DFT results

Ca2AgGaN (P2_1/m, no. 11); MACE-MPA-0 (machine-learned potential); formation energy -0.57 eV atom⁻¹
Ba2TbNbO6 (I4/m, no. 87); MACE-MPA-0 (machine-learned potential); formation energy -3.20 eV atom⁻¹
TaNbMoMn (P4mm, no. 99), Fe_Mn, 1 in 8; r2SCAN+rVV10; N(E) within ~0.4 eV of EF 0.616 states/eV per atom
Zr4P3S (R-3m, no. 166), V_P (q = 0) (site 2 of 2), 32-atom cell; OFR2; N(E) within ~0.4 eV of EF 0.528 states/eV per atom
Mg5Rh6Sn (C2/m), neutral Rh vacancy (next to 6 Mg and 2 Sn), 36-atom cell, from the pure elements; rev-vdW-DF2 (remark: doubtful: it includes the strain energy of another functional's geometry); energy of formation 0.87 eV
Ti2Mo (I4/mmm, no. 139), Zr_Ti, 1 in 18; r2SCAN+SOC; N(E) within ~0.4 eV of EF 1.347 states/eV per atom
(100)-oriented MgCdZn3Te5 surface (Imm2, no. 44), 8.8 Å film; r²SCAN; surface energy 0.31 J/m^2
strontium carbonate (Ama2, no. 40), B_C, 1 in 6; PBEsol+D3(BJ); net μ_spin per cell 1 Bohr magnetons; largest atomic spin magnetic moment 0.350 Bohr magnetons